With LAK on r²SCAN geometries, we obtain for a Zn atom (neighbours O at 1.98, 1.99 and 2.00 Å; H at 1.60 Å; nearest metal Zn at 2.77 Å; 1.6 Å from the defect) at an O vacancy holding two H (charge 0; as two H on metals; the missing O was bonded to 1 Ga and 2 Zn; nearest metals Ga at 1.9 Å, Zn at 1.9 Å, Zn at 2.1 Å, Zn at 3.1 Å and Ga at 3.3 Å) in a-InGaZnO (In:Ga:Zn = 1:1:2) (remark: such values missed their lab check; a learned potential made the glass; the sign means little, as η is near 1) a ⁶⁷Zn NMR quadrupolar coupling parameter C_Q of -16.9 MHz and a quadrupolar asymmetry of 0.90.
Calculations on a Ga atom (bonded to 4 O; to 5 O without the defect; 3.67 Å from the defect) at an O vacancy (charge 0; the missing O was bonded to 3 Ga; nearest metals Ga at 1.5 Å, Ga at 1.8 Å, Ga at 2.4 Å, Ga at 2.9 Å and In at 3.6 Å) in a-InGaO (In:Ga = 1:5) with HSE06 on r²SCAN geometries (remark: such values missed their lab check; a learned potential made the glass) yield a C_Q(⁷¹Ga) of 29.8 MHz.